Calculated properties

According to r2SCAN+rVV10, a (1 0 0)-oriented surface of As1 Cu1 Ga2 Te2 (I-4m2) has a surface energy of 0.65 J/m^2.
According to r2SCAN+rVV10, Cs4 I6 Mg1 (Im-3m) has a shear modulus of 6 GPa and an elastic modulus of 14 GPa.
At the r2SCAN+rVV10, from the optical spectrum level, Na7Cd2 (P-3m1) shows a free-carrier plasma frequency ω_p of 5.07 eV.
At the Meep, on r2SCAN level, ordered Ta0.5Nb1.5GaC (P3m1) shows a photomask dense-line image contrast of 94.4 % and a two-pitch best-focus delta of the mask of 5.5 nm.
At the r²SCAN level, Cs6 F16 Ni5 (Cmce) shows a D_calc of 4.82 g/cm³, an energy relative to the most stable decomposition products of 2 meV per atom and an energy of cohesion of 4.15 eV atom⁻¹.
According to r2SCAN+U, Ti2Si2O7 (C2/m) has a maximum atomic magnetic moment μ_max of 0.73 μ_B, a μ_0M_s of 0.00 T and a lowest energy among non-FM spin configurations, referenced to FM of -10 meV per magnetic atom.
At the r²SCAN level, B1 O4 V1 (I-4) shows an ε_elec from r2SCAN of 3.43.
At the r²SCAN level, the (011) surface of Pr2Rh2Cu (Cmce) shows a vacuum work function of 3.00 eV.
According to r²SCAN, Nb6InC4 (Cmcm) has an atomic volume of 13.6 A^3/atom.
According to HSE, LaInO (P4/nmm) has a calculated energy band gap of 0.00 eV.
At the G0W0 from r2SCAN level, SrZn2Sb2 (I4/mmm) shows a G0W0 quasiparticle lifetime of electrons 2 eV above the Fermi level of 17.3 fs, an inelastic mean free path of electrons at 2 eV from one-shot GW of 8.7 nm, an inelastic mean free path of electrons at 5 eV from one-shot GW of 2.1 nm, a G0W0 hole lifetime at 2 eV of 10.6 fs and a hole λ_inel (2 eV, G₀W₀) of 6.9 nm.
According to r²SCAN, the (0001) surface of Y5Ga3 (P63/mcm) has a surface energy of 1.08 J/m^2.
At the r2SCAN+DMFT at 600 K with a fixed double counting level, Mn3 Ti3 V2 (Immm) shows a daylight transmittance of a 10 nm film of the metal from dynamical mean-field theory of 12 %, a paramagnetic gap from the DMFT optics calculation of 0.0 eV, a ratio of DMFT to DFT optical spectral weight up to 0.5 eV of 90 %, an absorption coefficient at a wavelength of 5000 nm from dynamical mean-field theory of 41.1 per μm, a 5000 nm optical reflectivity within DMFT of 91 % and a flat-surface solar absorptivity calculated by DMFT of 38.1 %.
At the a photodiode's simulation (drift-diffusion, with HSE06's gap and AMSET on r2SCAN's bands) level, hexagonal InGaO3 shows an efficiency-bandwidth product of 0.00 GHz and a quantum efficiency at a wavelength of 355 nm of 0.00 %.
According to Boltzmann equation in r2SCAN+rVV10, with P's mass set to 121.8, ZnSnSbP (Cc) (temperature: 300, mass of: P, mass: 121.8) has a directionally averaged κ_L at 300 K from the r2SCAN phonon BTE with one element's mass altered of 13.37 W/(m K), a r2SCAN Boltzmann-transport lattice thermal conductivity κ_l along the best-conducting direction at 300 K after mass substitution on one element of 13.97 W/(m K), a lowest directional κ_L at 300 K (r2SCAN, phonon BTE, mass of one element altered) of 12.88 W/(m K), a lattice thermal conductivity anisotropy κ_max/κ_min at 300 K with one element's mass changed (BTE, r2SCAN) of 1.08, a direction-averaged κ_L at 300 K without isotope scattering (r2SCAN phonon BTE, modified atomic mass for one element) of 13.65 W/(m K) and a mean fractional linewidth ⟨Γ/ω⟩ at T = 300 K from the phonon BTE (r2SCAN, one element assigned a different mass) of 0.73 %.
At the r2SCAN+U, Reuss's bound at 300 K level, CuNi3O4 (Cmmm) shows a bulk modulus at 300 K (Reuss average, r2SCAN+U) of 181.4 GPa.
According to r2SCAN+rVV10, ZnIn5S8 (F-43m) has an atomic volume of 22.4 A^3/atom.
At the phonons at Γ and the response to a field (r2SCAN) level, Ag2GeO3 (P212121) shows a static dielectric constant used in AMSET of 9.6 and an effective polar-optical-phonon (POP) energy of 35 meV.
According to r2SCAN+rVV10, Cs2HgAsBr6 (Fm-3m) has a D_calc of 5.00 g/cm³, an energy relative to the most stable decomposition products of 52 meV per atom, an energy of cohesion of 2.53 eV atom⁻¹ and a N(E_F) of 0.19 per eV per atom.
At the r²SCAN level, FeNi8 (I4/mmm) shows a shear modulus of 108 GPa and an elastic modulus of 279 GPa.
At the PBEsol, with the gap widened to HSE06's level, titanium dioxide-II (Pbcn) shows a high-frequency dielectric constant with the band gap corrected to the HSE06 value of 6.0 and a static dielectric constant with the band gap corrected to the HSE06 value of 68.2.
According to r2SCAN+U+rVV10, Ti3GeO8 (Cmmm) has an atomic volume of 10.1 A^3/atom.
According to Boltzmann equation in the hybrid HSE06, ScV3O9 (C2/c) has a HSE06 average phonon linewidth-to-frequency ratio at 300 K of 15.4 %.
According to r²SCAN, Ca3 O6 V1 (Cmc21) has a shear modulus of 36 GPa and an elastic modulus of 93 GPa.